{"formula": "IrNiCuAl3", "sg": "P4mm", "xc": "GGA-PBEsol", "electronic density of states near the Fermi level (within about 0.2 eV) [states/eV per atom]": 0.233, "G_H [GPa]": 91.68, "Young's modulus (Voigt–Reuss–Hill average) [GPa]": 235.0, "elastic constant C11 [GPa]": 265.5, "elastic constant C12 [GPa]": 140.2, "elastic constant C13 [GPa]": 139.1}